Simulation summary

rhombohedral La$_6$CoO$_{12}$ (R$\bar{3}$) by DFT (r2SCAN) -> lowest zone-center optical phonon frequency (negative if imaginary) -137.5 cm^-1
monoclinic ScInAl$_2$N$_4$ (P2/m) by DFT (PBEsol) -> lowest zone-center optical phonon frequency (negative if imaginary) 152.0 cm^-1, direction-averaged optical dielectric constant 7.624, lattice thermal conductivity at 300 K, averaged over x, y and z 14.14 W/m·K, average lattice thermal conductivity of the isotopically pure crystal at 300 K 14.15 W/m·K, mean long-wavelength refractive index 2.761
cubic MnFe$_3$ (Pm$\bar{3}$m) by MEAM (force field) -> lowest zone-center optical phonon frequency (negative if imaginary) 129.1 cm^-1
VWRhPt (Pmmm), +1.5% shear strain between [100] and [001] by hybrid DFT (HSE06) -> lowest zone-center optical phonon frequency (negative if imaginary) 113.7 cm^-1
orthorhombic Nb$_3$MoRu$_2$ (Cmmm), +0.75% equibiaxial strain in (001) by PET-MAD-S 1.6 (machine-learned potential) -> lowest zone-center optical phonon frequency (negative if imaginary) 111.2 cm^-1
1T-SiTe$_2$ by r2SCAN+D3(BJ) -> lowest zone-center optical phonon frequency (negative if imaginary) 82.99 cm^-1
TaAu5 (C2/m), at 12 GPa by PET-OMAD-S (machine-learned potential) -> lowest zone-center optical phonon frequency (negative if imaginary) 51.70 cm^-1
tetragonal Ag$_2$Cu$_2$TiTe$_4$ (I$\bar{4}$2m), -0.75% equibiaxial strain in (001) by DFT (PBEsol) -> lowest zone-center optical phonon frequency (negative if imaginary) 46.32 cm^-1
HP-clinoenstatite MgSiO$_3$ by PET-OMat-S (machine-learned potential) -> lowest zone-center optical phonon frequency (negative if imaginary) 147.8 cm^-1
HfRu2P2 (I4/mmm) by MACE-MPA-0 (machine-learned potential) -> lowest zone-center optical phonon frequency (negative if imaginary) 69.86 cm^-1
ScGa2 (P6/mmm) by DFT (PBEsol) -> lowest zone-center optical phonon frequency (negative if imaginary) 52.74 cm^-1
trigonal Ca$_2$AuZn$_6$ (P$\bar{3}$m1) by SevenNet-l3i5 (machine-learned potential) -> lowest zone-center optical phonon frequency (negative if imaginary) 57.67 cm^-1